Calculated properties

At the r²SCAN+SOC level, Hf5C4N in Immm shows a DOS near EF (about ±0.2 eV) of 0.134 states/eV per atom.

At the r2SCAN meta-GGA level, zinc substituting for nickel in ScNi₂Al₃ in P6₃/mmc, #194 (1/16 substitution) shows a cell length a of 4.050 angstrom, a unit cell dimension c of 12.53 angstrom, an average distance from the impurity site to the 7 nearest atoms of 2.653 angstrom and a per-atom volume change ΔV/V0 of 0.817 %.

According to MS-B86bl, the (001) surface of CaMnF6 in Fm-3m (12.1 Å film) has a net spin moment of 0.4 μB/atom.

According to mBEEF, a neutral carbon interstitial in Y₄GeBiSe₂ in P2/m, #10 (32-site supercell, all Δμ = 0 relative to the elemental phases) (remark: doubtful: it includes the strain energy of another functional's geometry) has a defect formation enthalpy ΔHf of 2.1 eV.

According to HISS, RbLiCl2 in P4/nmm has a computed largest gap near EF of 6.803 eV and a computed gap between the highest occupied and lowest unoccupied levels of 6.803 eV.

According to r²SCAN+SOC, a (001) slab of MoRh₂ in Pnma, #62 (8.2 Å thick film) has an electron work function of 4.2 eV.

At the DFT-LDA level, a nanosheet of ZrGeSeTe₃ in Cmc2₁, #36 (layer count 2) shows a computed band gap of 0.7 eV.

At the r2SCAN meta-GGA level, ordered Mg₀.₆₂₅Zn₀.₃₇₅O in Pm, #6 (remark: doubtful: it includes the strain energy of another functional's geometry) shows a ΔH_mix relative to ZnO (R3m) and MgO (R3m) of -6.570 meV/atom.

According to HISS, the (11-20) surface of NaGeP in P63mc (5.4 Å film) (remark: doubtful: it includes the strain energy of another functional's geometry) has a surface energy of 0.6 J/m^2.

At the r2SCAN meta-GGA level, Cu substituting for Ru in Ru2GaB in C2/c (1 in 12) shows a cell length a of 2.955 angstrom, a unit-cell edge length b of 10.88 angstrom, a unit cell dimension c of 5.875 angstrom, an average distance from the impurity site to the 3 nearest atoms of 2.198 angstrom and a per-atom volume change ΔV/V0 of -0.088 %.

According to HSE06 hybrid DFT, arsenic substituting for phosphorus in a sheet of NaAlP₂Se₆ (12.5% As doping) has a vertical height h between the lowest and highest atoms of 3.481 angstrom, an average distance from the impurity site to the 4 nearest atoms of 2.325 angstrom and a per-atom area change ΔA/A0 of 0.521 %.

According to HISS, a (010) slab of YScO₄ in Cm, #8 (3.5 Å thick film) (remark: doubtful: it includes the strain energy of another functional's geometry) has a surface energy of 1.2 J/m^2.

At the M06-SX level, Pb₂AlBiO₆ in Fm-3m, #225 shows a computed band gap of 2.1 eV.

According to r²SCAN+rVV10, LaPt4In in F-43m has a DOS near EF (about ±0.4 eV) of 0.419 states/eV per atom.

At the r2SCAN meta-GGA level, Ca substituting for K (site 3 of 3) in K3NaZn2Sn2 in Pm (1 in 12) (remark: doubtful) shows an energy of substitution of -0.1 eV.

According to SevenNet-l3i5 (machine-learned potential), the (110) surface of Mn3Fe4 in C2/m (7.6 Å film) has a surface energy of 2.1 J/m^2.